Simulation summary

According to r2SCAN+U, tetragonal FeTiSbO6 (P42nm) has a total magnetic moment per atom of 0.0 μ_B/atom.